Computed values

Q: What does r²SCAN give for La₂Cr₃O₁₂ (Fddd, #70)?
A: The elastic constant C44 is 37.4 GPa, the elastic constant C55 is 14.7 GPa and the elastic constant C66 is 22.0 GPa.

Task: estimate the r²SCAN result for Y₂RhSb (P2₁/m, #11).
Answer: elastic constant C44 46.7 GPa, elastic constant C55 34.9 GPa, elastic constant C66 54.5 GPa, elastic constant C15 -10.9 GPa, elastic constant C25 -0.8 GPa and elastic constant C35 10.5 GPa

Task: estimate the r²SCAN result for TiV₂Fe (Immm, #71).
Answer: elastic constant C11 372 GPa, elastic constant C12 133 GPa, elastic constant C13 98.4 GPa, elastic constant C22 333 GPa, elastic constant C23 143 GPa and elastic constant C33 338 GPa

Q: What does r²SCAN give for Pt5P2 (C2/c)?
A: The elastic constant C11 is 295 GPa, the elastic constant C12 is 151 GPa, the elastic constant C13 is 169 GPa, the elastic constant C22 is 312 GPa, the elastic constant C23 is 189 GPa and the elastic constant C33 is 327 GPa.

Q: What does r2SCAN+rVV10 give for Y₈SbP₃Te₄ (R-3m, #166)?
A: The elastic constant C11 is 136 GPa, the elastic constant C12 is 36.3 GPa, the elastic constant C13 is 51.4 GPa, the elastic constant C33 is 120 GPa, the elastic constant C44 is 61.0 GPa and the elastic constant C14 is -21.0 GPa.

Q: What does r²SCAN give for VMoRhIr (Pmmm, #47)?
A: The elastic constant C44 is 224 GPa, the elastic constant C55 is 172 GPa and the elastic constant C66 is 168 GPa.

Task: estimate the r²SCAN result for Ca₆Mg₃Al (P2₁/m, #11).
Answer: elastic constant C11 46.1 GPa, elastic constant C12 16.1 GPa, elastic constant C13 12.0 GPa, elastic constant C22 52.8 GPa, elastic constant C23 13.5 GPa and elastic constant C33 42.9 GPa

Task: estimate the r2SCAN+rVV10 result for Cu₂As₄S₃Cl₂ (P2₁/m, #11).
Answer: elastic constant C44 12.3 GPa, elastic constant C55 11.4 GPa, elastic constant C66 11.2 GPa, elastic constant C15 -1.9 GPa, elastic constant C25 -2.0 GPa and elastic constant C35 1.7 GPa